First-principles data

Compound; Space group; Theory; Result
Mg2MnIrO6; R3; hybrid DFT (HSE06); calculated E_g^dir 0.66 eV
CaNa2P2O7; P-1; GW (G0W0@r²SCAN); "calculated E_g^dir 8.75 eV; quasiparticle renormalization factor Z at the VBM 0.81; QP weight at the CBM 0.88"
CrSc2H6; Fm-3m; hybrid DFT (HSE06); "calculated E_g^dir 1.49 eV; calculated band gap with SOC 1.43 eV"
V2HgRbBr8; C2/m; hybrid DFT (HSE06); "calculated E_g^dir 0.98 eV; calculated band gap with SOC 0.61 eV"
ScTc2O8Cl; P-3m1; hybrid DFT (HSE06); "calculated E_g^dir 3.18 eV; calculated band gap with SOC 2.81 eV"
YYbGe2O7; C2; hybrid DFT (HSE06); calculated E_g^dir 5.21 eV
artroeite (PbAlO2H2F3); -; GW (G0W0@r²SCAN); "calculated E_g^dir 7.77 eV; quasiparticle renormalization factor Z at the VBM 0.81; QP weight at the CBM 0.86; calculated band gap with SOC 7.10 eV; calculated minimum direct band gap with spin-orbit coupling 7.31 eV"
MoHf3Ca3N8; R-3m; hybrid DFT (HSE06); "calculated E_g^dir 1.11 eV; calculated band gap with SOC 1.06 eV; calculated minimum direct band gap with spin-orbit coupling 1.06 eV"